Calculated properties

When the 197Au Mössbauer effect in RhAu2Zn (space group #123) is calculated with r2SCAN meta-GGA, the quadrupole splitting ΔEQ of Au is 1.38 mm/s, the EFG Vzz (Au) is 12.2 ×10²¹ V/m² and the (Vxx − Vyy)/Vzz at the Au site is 0.63.
We ran r²SCAN + SOC on RhV2S4 (space group C2/m) and found that its orbital moment per Rh atom for M ∥ [0.05 1 0.94] is -0.005 μB, its orbital moment per V atom for M ∥ [0.05 1 0.94] is -0.013 μB, its orbital moment per Rh atom for M ∥ [−0.50 1 −0.72] is -0.001 μB and its orbital moment per V atom for M ∥ [−0.50 1 −0.72] is -0.015 μB.
We ran r²SCAN with HSE06 band edges on an Al_{i} center in GaAl3P4 (space group #215) (optimal growth conditions for forming the defect) (remark: further charges may be stable) and found that its energy of defect formation with the Fermi level at the gap centre is 2.79 eV.
When amorphous Al2Sr2O5 on monolayer WS2 is calculated with r2SCAN meta-GGA (remark: a learned potential made the glass; this method failed its lab check), the volumetric mass density of the gate dielectric is 3.651 g/cm³ and the ion-clamped dielectric constant of the insulator is 2.819.
When CeCo9Ge4 (space group #140) is calculated with r²SCAN + SOC, the orbital moment μL of Ce for spins parallel to the c axis is -0.308 μB and the mL(Ce) with spins along the a direction is -0.361 μB.
We ran r²SCAN+rVV10 on Bi(0001)/CaF2(111) (fluorite type) (remark: this method failed a lab check: a work of adhesion's change between two substrates) and found that its θc is 97 deg.
When ZnInF6 (space group #148) is calculated with r2SCAN meta-GGA, the vib. free energy (298 K) is 7 meV/atom.
When CoPtSi4 (space group #123) is calculated with r2SCAN meta-GGA, the EFG Vzz (Pt) is 2.68 ×10²¹ V/m² and the (Vxx − Vyy)/Vzz at the Pt site is 0.00.
When Ag4HgGe2S7 (space group #9) is calculated with r2SCAN meta-GGA, the EFG Vzz (Hg) is 30.7 ×10²¹ V/m², the (Vxx − Vyy)/Vzz at the Hg site is 0.36, the Hg NQCC (absolute value) is 287 MHz and the position of the highest-frequency peak in the mercury NQR spectrum is 147 MHz.
When Pd6AuSb (space group #187) is calculated with r2SCAN meta-GGA, the EFG Vzz (Au) is 2.64 ×10²¹ V/m², the (Vxx − Vyy)/Vzz at the Au site is 0.00, the Au NQCC (absolute value) is 34.9 MHz and the position of the highest-frequency peak in the gold NQR spectrum is 17.4 MHz.
When Ca2Ir2Cu (space group #71) is calculated with r2SCAN meta-GGA, the EFG Vzz (Ir) is 10.6 ×10²¹ V/m² and the (Vxx − Vyy)/Vzz at the Ir site is 0.26.
We ran r2SCAN meta-GGA on Zr6MnAu2 (space group #189) and found that its Curie point temperature is 256 K, its mean-field critical temperature is 330 K, its Curie–Weiss θ is 330 K and its magnon bandwidth is 132 meV.
We ran r2SCAN meta-GGA on the 193Ir Mössbauer effect in V2Rh3Ir3 (space group #187) and found that its quadrupole splitting ΔEQ of Ir is 1.00 mm/s, its EFG Vzz (Ir) is 6.47 ×10²¹ V/m² and its (Vxx − Vyy)/Vzz at the Ir site is 0.05.
When the 197Au Mössbauer effect in Ag5AuTe3 (space group #15) is calculated with r2SCAN meta-GGA, the quadrupole splitting ΔEQ of Au is -0.73 mm/s, the EFG Vzz (Au) is -6.83 ×10²¹ V/m² and the (Vxx − Vyy)/Vzz at the Au site is 0.18.
We ran r²SCAN with HSE06 band edges on a S_{O} center in Sr2Bi2O2S3 (space group #12) (optimal growth conditions for forming the defect) (remark: further charges may be stable) and found that its energy of defect formation with the Fermi level at the gap centre is 1.32 eV.
When Ag2Ga2TeSe3 (space group #5) is calculated with GW (G0W0 from r²SCAN), the theoretical lowest direct bandgap is 1.59 eV, the theoretical SOC-corrected band gap is 1.53 eV and the theoretical direct gap Eg,dir with spin-orbit coupling included is 1.53 eV.
When rutile TiO2 (space group P42/mnm) (on the r2SCAN structure) is calculated with r²SCAN with independent particles and G0W0's gap, at long wavelengths, the refractive index n is 2.47 and the birefringence δ is 0.189. Experiment gives TiO2 (P42/mnm) a refractive index of 2.58 (rutile, single crystal, at 633 nm) and a size of the birefringence of 0.287 (rutile, at 589 nm).
We ran r2SCAN meta-GGA on Sc4CoSn (space group #15) and found that its mean Bader effective charge QB of Sc is 1.25 e, its mean Bader effective charge QB of Co is -2.58 e and its mean Bader effective charge QB of Sn is -2.44 e.
When a vanadium substitutional on bismuth in Bi6SeO12 (space group #148) is calculated with r²SCAN with HSE06 band edges (remark: further charges may be stable), the E(+2/0) - E_VBM is 0.70 eV and the E_CBM - E(+2/0) is 2.32 eV.
When Ru5Al4Ge (space group #123) is calculated with r2SCAN meta-GGA, the real permittivity ε′ at 633 nm is 0.02.
We ran r2SCAN meta-GGA on Pd2PtAu (space group #166) and found that its EFG Vzz (Pt) is -1.89 ×10²¹ V/m² and its (Vxx − Vyy)/Vzz at the Pt site is 0.00.
We ran r2SCAN meta-GGA on Mn2N (space group #63) and found that its hull distance is 61 meV/atom.
When the GaP1−xSbx (x = 0.375)/Ge1−xSnx (x = 0.03125) interface (substrate: Ge(110)) is calculated with HSE06 + SOC (remark: this method failed a lab check: barrier for electrons), the CBM of the second layer relative to the first layer is -0.390 eV.
We ran r2SCAN meta-GGA on EuAuP (space group P63/mmc) and found that its EFG Vzz (Au) is 45.0 ×10²¹ V/m² and its (Vxx − Vyy)/Vzz at the Au site is 0.00.
When SrPtSb (space group #194) is calculated with r²SCAN+rVV10, the EFG Vzz (Pt) is 22.5 ×10²¹ V/m² and the (Vxx − Vyy)/Vzz at the Pt site is 0.00.
When a Hf_{Mg} center in Mg2HfO4 (space group #12) is calculated with r²SCAN with HSE06 band edges (remark: further charges may be stable), the ZPL for capture of a valence-band hole (initial charge state +1) is 4.30 eV, the relaxation energy for hole capture in charge state +1 is 1.60 eV, the average phonon energy for hole capture in charge state +1 is 54 meV, the lower limit on the Huang–Rhys factor for hole capture by a center of charge +1 is 29.7, the ΔEb (classical, nonradiative hole capture, q = +1) is 1.14 eV and the Eem (radiative h⁺ capture, initial charge +1) is 2.70 eV.
When SnO(SeO3) (space group Ima2) (at 300 K) is calculated with r2SCAN meta-GGA, the lattice thermal conductivity (κl) along [100] is 3.6 W/m-K, the lattice thermal conductivity along the b axis is 1.4 W/m-K and the phonon thermal conductivity parallel to c is 2.5 W/m-K.
When Ce3Pt3InSn2 (space group #38) is calculated with r2SCAN meta-GGA, the (Vxx − Vyy)/Vzz at the In site is 0.15.
We ran r2SCAN meta-GGA on LaIrPt (space group #187) and found that its Ir NQCC (absolute value) is 175 MHz, its position of the highest-frequency peak in the iridium NQR spectrum is 87.3 MHz, its EFG Vzz (Pt) is 11.0 ×10²¹ V/m² and its (Vxx − Vyy)/Vzz at the Pt site is 0.00.
When GaTi3VSe8 (space group #160) is calculated with r²SCAN + SOC, the magnetocrystalline anisotropy K is -0.054 MJ/m³ and the E_MAE is -0.096 meV per magnetic atom.
We ran r2SCAN meta-GGA on Nb2CoPt (space group #123) and found that its Co NQCC (absolute value) is 4.11 MHz, its position of the highest-frequency peak in the cobalt NQR spectrum is 0.881 MHz, its EFG Vzz (Pt) is -6.45 ×10²¹ V/m² and its (Vxx − Vyy)/Vzz at the Pt site is 0.00.
When RbIn(SeO4)2 (space group #148) (temp. 300 K) is calculated with r2SCAN meta-GGA, the upper cut-off frequency enclosing 90% of the integrated spectral thermal conductivity κ(ω) is 176 1/cm.